Calculations on B₂PN (P-4m2, tetragonal) with PBE yield an energy of mixing ΔE_mix (reference states: BN and BP, both in space group F-43m) of 532.2 meV/atom.